Computed values

## single O dopant replacing a host atom 2.5 Å under the Cu(110) surface, O displaced from the lattice site after relaxation
rev-vdW-DF2 results
Δz of O from the topmost clean-surface atoms (positive outward): -3.11 Å
O displacement from the ideal lattice site: 0.87 Å
shortest d(O–Cu): 2.04 Å
QTAIM charge of O: -0.97 e
largest shift in a host atom's position: 0.12 Å